Simulation summary

Formula  Space group  System  Functional  Remark  net magnetic moment of the simulation cell (spin only) [μB]  Highest spin magnetic moment among all atomic sites [μB]
rhombohedral Cu3TaS3Te  R3m, No. 160  manganese-for-copper substitution (MnCu), 1 out of 12  DFT-PBEsol  -  4  3.367
rhombohedral CaBi2ZrO6  R3, No. 146  cadmium-for-bismuth substitution (CdBi) (site 2 of 2), 1 out of 8  DFT-PBEsol  -  1  0.076
tetragonal MgAl2Se4  I-4, No. 82  neutral native aluminum interstitial (Al(i)), 35 atoms per supercell  TASK  -  1  0.203
chalcopyrite AGSe  -  cobalt-for-silver substitution (CoAg), 1 out of 8  r²SCAN+rVV10  -  2.074  1.997
Li2PtH6  Fm-3m  Fe substituting for Pt, 1 in 8  r²SCAN+rVV10  -  2  1.778
2H-silicon carbide  P63mc, No. 186  iridium-for-silicon substitution (IrSi), x_Ir = 4.17%  hybrid DFT (HSE06)  -  1  0.288
trigonal RbScHgF6  P312, No. 149  oxygen-for-fluorine substitution (OF), x_O = 16.7%  SOGGA  -  1  0.714
wolframite-type indium vanadate  P2/c, No. 13  beryllium-for-indium substitution (Be(In)), 1 out of 4  MS-PBEl  -  1  0.649
orthorhombic HMnNiO3  Cmc21, No. 36  neutral lithium interstitial (Li(i)), 24 atoms per supercell  DFT-PBEsol  doubtful  0.479  3.229
Cd7S4Se3  R3  P substituting for S (site 1 of 2), 1 in 8  hybrid DFT (HSE06)  doubtful  0.995  0.165
Zr2Sn3S10  P-3m1  In substituting for Sn (site 2 of 2), 1 in 9  rVV10  -  0.943  0.108
orthorhombic NaCa2TlI6  Amm2, No. 38  selenium-for-iodine substitution (SeI) (site 1 of 4), 1 out of 18  DFT (r2SCAN)  -  1.002  0.343